Simulation summary

Task: estimate the DFT-r2SCAN result for a neutral Al-site vacancy in ScIn₂AlN₄ [P3m1] (32-atom cell).
Answer: net spin magnetic moment per cell 3 μB

Task: estimate the DFT-PBEsol result for C substituting for N (next to 4 Sc and 2 Y) in Y₂Sc₅AlN₈ [C2/m] (1 in 16) (remark: doubtful: the moment doesn't fit the electron count, so bands are partly filled on this k-mesh).
Answer: net spin magnetic moment per cell 0.814 μB and maximum local spin moment 0.342 μB

Task: estimate the SCAN+rVV10 result for Mo substituting for Bi in BaLaNiBiO₆ [Cm] (1 in 4).
Answer: net spin magnetic moment per cell 7.074 μB and maximum local spin moment 1.613 μB

Task: estimate the DFT-r2SCAN result for Fe substituting for Zn in zinc selenide (1 in 27).
Answer: net spin magnetic moment per cell 4 μB and maximum local spin moment 3.438 μB

Task: estimate the DFT-PBEsol result for O substituting for F in SrPdF₆ [R3̄] (1 in 24).
Answer: net spin magnetic moment per cell 1 μB

Q: What does DFT-PBEsol give for Se substituting for B in τ-boride Co₂₀Al₃B₆ (1 in 6) (remark: doubtful)?
A: The net spin magnetic moment per cell is 15.78 μB.

Task: estimate the r2SCAN+D3(BJ)-ATM result for Mo substituting for Si in monoclinic Cu2SiS3 [Cc] (1 in 6).
Answer: net spin magnetic moment per cell 2 μB and maximum local spin moment 1.180 μB

Q: What does PBE0 give for Fe substituting for Ni in double perovskite La₂NiRuO₆ (1 in 4)?
A: The net spin magnetic moment per cell is 18 μB and the maximum local spin moment is 4.081 μB.

Task: estimate the DFT-r2SCAN result for Cd₆Zn₂S₂AsSe₅ [Pm] (close pair) (remark: doubtful).
Answer: net spin magnetic moment per cell 0.222 μB, maximum local spin moment 0.059 μB and pair interaction energy (negative = attractive) -0.289 eV

Task: estimate the PBEsol0 result for In substituting for Sr (5-fold site) in Sr₃Sn₂O₇ [Cmcm] (1 in 6) (remark: doubtful).
Answer: net spin magnetic moment per cell 0.000 μB and maximum local spin moment 0.000 μB

Q: What does r2SCAN+rVV10 give for N substituting for O in MgCoO3 [R-3] (1 in 24)?
A: The net spin magnetic moment per cell is 7 μB and the maximum local spin moment is 0.920 μB.

Task: estimate the DFT-PBEsol result for neutral interstitial H in CuAlF₆ [R3̄] (32-atom cell).
Answer: net spin magnetic moment per cell 7 μB and maximum local spin moment 1.082 μB

Q: What does DFT-PBEsol give for Sn substituting for Fe in AgFeF₄ [Cmcm] (1 in 6) (remark: not the ground state)?
A: The net spin magnetic moment per cell is 24 μB and the maximum local spin moment is 3.923 μB.

Task: estimate the r2SCAN+rVV10 result for Sb substituting for Te (next to 3 Ba, 2 Ca and 1 Sr) in Ba2SrCaTe4 [P2/m] (1 in 16).
Answer: net spin magnetic moment per cell 1 μB and maximum local spin moment 0.513 μB

Q: What does DD-r2SCANH give for Re substituting for Mg in chalcopyrite MgSiP2 [I-42d] (1 in 16)?
A: The net spin magnetic moment per cell is 1 μB and the maximum local spin moment is 0.512 μB.

Q: What does OFR2 give for a neutral Mg vacancy (site 3 of 3) in Mg3MoO6 [R3] (70-atom cell)?
A: The net spin magnetic moment per cell is 2 μB and the maximum local spin moment is 0.197 μB.